Computed values

At the r2SCAN+rVV10 level, La4BiAs3 in Pmmm shows an interband part of Im ε(ω) at a photon energy of 3 eV of 9.6 and an interband part of Im ε(ω) at a photon energy of 5 eV of 8.9. According to r²SCAN, tetragonal ordered LaPd₂Sn₁.₅Ge₀.₅ in P4̄m2 has an interband part of Im ε(ω) at a photon energy of 3 eV of 8.2 and an interband part of Im ε(ω) at a photon energy of 5 eV of 7.5. At the r²SCAN level, monoclinic C₂IrLa in Cc shows an interband part of Im ε(ω) at a photon energy of 0.5 eV of 6.8, an interband part of Im ε(ω) at a photon energy of 0.75 eV of 6.5, an interband part of Im ε(ω) at a photon energy of 1 eV of 9.0, an interband part of Im ε(ω) at a photon energy of 1.25 eV of 7.3, an interband part of Im ε(ω) at a photon energy of 1.5 eV of 7.9 and an interband part of Im ε(ω) at a photon energy of 2 eV of 19. According to r²SCAN, tetragonal NiPd₃Zn₄ in I4/mmm has an interband part of Im ε(ω) at a photon energy of 0.5 eV of 38, an interband part of Im ε(ω) at a photon energy of 0.75 eV of 18, an interband part of Im ε(ω) at a photon energy of 1 eV of 13, an interband part of Im ε(ω) at a photon energy of 1.25 eV of 12, an interband part of Im ε(ω) at a photon energy of 1.5 eV of 11 and an interband part of Im ε(ω) at a photon energy of 2 eV of 13. At the r²SCAN level, HoPdGa2 in Cmcm shows an interband part of Im ε(ω) at a photon energy of 3 eV of 11 and an interband part of Im ε(ω) at a photon energy of 5 eV of 10. According to r²SCAN, rhombohedral Ga₂Pt₇Sr₃ in R3̄m has an interband part of Im ε(ω) at a photon energy of 0.5 eV of 57, an interband part of Im ε(ω) at a photon energy of 0.75 eV of 51, an interband part of Im ε(ω) at a photon energy of 1 eV of 43, an interband part of Im ε(ω) at a photon energy of 1.25 eV of 42, an interband part of Im ε(ω) at a photon energy of 1.5 eV of 27 and an interband part of Im ε(ω) at a photon energy of 2 eV of 19. At the r²SCAN level, Rb in Fm-3m shows an interband part of Im ε(ω) at a photon energy of 0.5 eV of 0.03, an interband part of Im ε(ω) at a photon energy of 0.75 eV of 0.13, an interband part of Im ε(ω) at a photon energy of 1 eV of 0.23, an interband part of Im ε(ω) at a photon energy of 1.25 eV of 0.22, an interband part of Im ε(ω) at a photon energy of 1.5 eV of 0.19 and an interband part of Im ε(ω) at a photon energy of 2 eV of 0.21. According to r²SCAN, orthorhombic AgPdSr in Cmcm has an interband part of Im ε(ω) at a photon energy of 0.5 eV of 48, an interband part of Im ε(ω) at a photon energy of 0.75 eV of 23, an interband part of Im ε(ω) at a photon energy of 1 eV of 16, an interband part of Im ε(ω) at a photon energy of 1.25 eV of 13, an interband part of Im ε(ω) at a photon energy of 1.5 eV of 11 and an interband part of Im ε(ω) at a photon energy of 2 eV of 7.8. According to r²SCAN, rhombohedral Ag₇Al₂Ca₃ in R3̄m has an interband part of Im ε(ω) at a photon energy of 3 eV of 3.0 and an interband part of Im ε(ω) at a photon energy of 5 eV of 5.3. At the r²SCAN level, monoclinic PdRh₂Se₄ in C2/m shows an interband part of Im ε(ω) at a photon energy of 3 eV of 11 and an interband part of Im ε(ω) at a photon energy of 5 eV of 6.0. At the r2SCAN+rVV10 level, SrAgCl4 in Pmmn shows an interband part of Im ε(ω) at a photon energy of 3 eV of 0.43 and an interband part of Im ε(ω) at a photon energy of 5 eV of 0.17. At the r2SCAN+rVV10 level, monoclinic BiPt₂SnSr in P2₁/m shows an interband part of Im ε(ω) at a photon energy of 0.5 eV of 45, an interband part of Im ε(ω) at a photon energy of 0.75 eV of 47, an interband part of Im ε(ω) at a photon energy of 1 eV of 45, an interband part of Im ε(ω) at a photon energy of 1.25 eV of 27, an interband part of Im ε(ω) at a photon energy of 1.5 eV of 21 and an interband part of Im ε(ω) at a photon energy of 2 eV of 14. At the r²SCAN level, orthorhombic O₇SbTl₃ in Cmcm shows an interband part of Im ε(ω) at a photon energy of 0.5 eV of 0.64, an interband part of Im ε(ω) at a photon energy of 0.75 eV of 0.43, an interband part of Im ε(ω) at a photon energy of 1 eV of 0.59, an interband part of Im ε(ω) at a photon energy of 1.25 eV of 1.2, an interband part of Im ε(ω) at a photon energy of 1.5 eV of 1.8 and an interband part of Im ε(ω) at a photon energy of 2 eV of 2.3. At the r²SCAN level, monoclinic C₂NZr₈ in C2/m shows an interband part of Im ε(ω) at a photon energy of 0.5 eV of 64, an interband part of Im ε(ω) at a photon energy of 0.75 eV of 45, an interband part of Im ε(ω) at a photon energy of 1 eV of 31, an interband part of Im ε(ω) at a photon energy of 1.25 eV of 25, an interband part of Im ε(ω) at a photon energy of 1.5 eV of 21 and an interband part of Im ε(ω) at a photon energy of 2 eV of 17. According to r²SCAN, Ti4CuInC2 in P-6m2 has an interband part of Im ε(ω) at a photon energy of 3 eV of 16 and an interband part of Im ε(ω) at a photon energy of 5 eV of 10. According to r²SCAN, tetragonal LaSc₂Zn in P4/mmm has an interband part of Im ε(ω) at a photon energy of 0.5 eV of 33, an interband part of Im ε(ω) at a photon energy of 0.75 eV of 36, an interband part of Im ε(ω) at a photon energy of 1 eV of 44, an interband part of Im ε(ω) at a photon energy of 1.25 eV of 32, an interband part of Im ε(ω) at a photon energy of 1.5 eV of 30 and an interband part of Im ε(ω) at a photon energy of 2 eV of 20. According to r²SCAN, monoclinic CuPd₂Pt₄ in C2/m has an interband part of Im ε(ω) at a photon energy of 0.5 eV of 240, an interband part of Im ε(ω) at a photon energy of 0.75 eV of 113, an interband part of Im ε(ω) at a photon energy of 1 eV of 66, an interband part of Im ε(ω) at a photon energy of 1.25 eV of 45, an interband part of Im ε(ω) at a photon energy of 1.5 eV of 35 and an interband part of Im ε(ω) at a photon energy of 2 eV of 21. At the r²SCAN level, Pr3Pt3Sb4 in I-43d shows an interband part of Im ε(ω) at a photon energy of 3 eV of 15 and an interband part of Im ε(ω) at a photon energy of 5 eV of 8.6. At the r²SCAN level, YbPtIn2 in Cmcm shows an interband part of Im ε(ω) at a photon energy of 0.5 eV of 108, an interband part of Im ε(ω) at a photon energy of 0.75 eV of 47, an interband part of Im ε(ω) at a photon energy of 1 eV of 22, an interband part of Im ε(ω) at a photon energy of 1.25 eV of 20, an interband part of Im ε(ω) at a photon energy of 1.5 eV of 22 and an interband part of Im ε(ω) at a photon energy of 2 eV of 15. At the r²SCAN level, orthorhombic BiCaPd₂ in Pmmn shows an interband part of Im ε(ω) at a photon energy of 3 eV of 8.1 and an interband part of Im ε(ω) at a photon energy of 5 eV of 7.2. According to r²SCAN, tetragonal Au₂Nb₅ in I4/mmm has an interband part of Im ε(ω) at a photon energy of 0.5 eV of 87, an interband part of Im ε(ω) at a photon energy of 0.75 eV of 37, an interband part of Im ε(ω) at a photon energy of 1 eV of 32, an interband part of Im ε(ω) at a photon energy of 1.25 eV of 34, an interband part of Im ε(ω) at a photon energy of 1.5 eV of 29 and an interband part of Im ε(ω) at a photon energy of 2 eV of 25. According to r²SCAN, rhombohedral B₃Rh₄ in R3̄m has an interband part of Im ε(ω) at a photon energy of 0.5 eV of 57, an interband part of Im ε(ω) at a photon energy of 0.75 eV of 21, an interband part of Im ε(ω) at a photon energy of 1 eV of 25, an interband part of Im ε(ω) at a photon energy of 1.25 eV of 28, an interband part of Im ε(ω) at a photon energy of 1.5 eV of 25 and an interband part of Im ε(ω) at a photon energy of 2 eV of 17. At the r²SCAN level, tetragonal Au₄CaMg₃ in P4/mmm shows an interband part of Im ε(ω) at a photon energy of 0.5 eV of 89, an interband part of Im ε(ω) at a photon energy of 0.75 eV of 44, an interband part of Im ε(ω) at a photon energy of 1 eV of 30, an interband part of Im ε(ω) at a photon energy of 1.25 eV of 24, an interband part of Im ε(ω) at a photon energy of 1.5 eV of 18 and an interband part of Im ε(ω) at a photon energy of 2 eV of 12. At the r²SCAN level, tetragonal Ga₂LaMg₄ in P4₂/mnm shows an interband part of Im ε(ω) at a photon energy of 0.5 eV of 64, an interband part of Im ε(ω) at a photon energy of 0.75 eV of 38, an interband part of Im ε(ω) at a photon energy of 1 eV of 36, an interband part of Im ε(ω) at a photon energy of 1.25 eV of 36, an interband part of Im ε(ω) at a photon energy of 1.5 eV of 36 and an interband part of Im ε(ω) at a photon energy of 2 eV of 22. According to r²SCAN, tetragonal AuFeZr₂ in P4/mmm has an interband part of Im ε(ω) at a photon energy of 3 eV of 12 and an interband part of Im ε(ω) at a photon energy of 5 eV of 9.2. At the r²SCAN level, monoclinic CuPd₂Y₃ in P2₁/m shows an interband part of Im ε(ω) at a photon energy of 3 eV of 8.5 and an interband part of Im ε(ω) at a photon energy of 5 eV of 6.5. At the r²SCAN level, Y6As2P3Te in C2/m shows an interband part of Im ε(ω) at a photon energy of 3 eV of 9.2 and an interband part of Im ε(ω) at a photon energy of 5 eV of 9.2. At the r²SCAN level, rhombohedral InNi₈Y₃ in R3m shows an interband part of Im ε(ω) at a photon energy of 0.5 eV of 76, an interband part of Im ε(ω) at a photon energy of 0.75 eV of 56, an interband part of Im ε(ω) at a photon energy of 1 eV of 43, an interband part of Im ε(ω) at a photon energy of 1.25 eV of 39, an interband part of Im ε(ω) at a photon energy of 1.5 eV of 30 and an interband part of Im ε(ω) at a photon energy of 2 eV of 20. At the r²SCAN level, tetragonal Al₄Cu₂LaSi in P4/nmm shows an interband part of Im ε(ω) at a photon energy of 3 eV of 24 and an interband part of Im ε(ω) at a photon energy of 5 eV of 7.5. At the r2SCAN+rVV10 level, orthorhombic AsLa₂Si in Cmcm shows an interband part of Im ε(ω) at a photon energy of 0.5 eV of 15, an interband part of Im ε(ω) at a photon energy of 0.75 eV of 13, an interband part of Im ε(ω) at a photon energy of 1 eV of 14, an interband part of Im ε(ω) at a photon energy of 1.25 eV of 16, an interband part of Im ε(ω) at a photon energy of 1.5 eV of 11 and an interband part of Im ε(ω) at a photon energy of 2 eV of 10. According to r²SCAN, tetragonal Ca₃Zn₂ in P4₂/mnm has an interband part of Im ε(ω) at a photon energy of 3 eV of 4.0 and an interband part of Im ε(ω) at a photon energy of 5 eV of 3.9. According to r²SCAN, cubic AgAuYZn in F4̄3m has an interband part of Im ε(ω) at a photon energy of 0.5 eV of 83, an interband part of Im ε(ω) at a photon energy of 0.75 eV of 54, an interband part of Im ε(ω) at a photon energy of 1 eV of 33, an interband part of Im ε(ω) at a photon energy of 1.25 eV of 20, an interband part of Im ε(ω) at a photon energy of 1.5 eV of 13 and an interband part of Im ε(ω) at a photon energy of 2 eV of 7.3.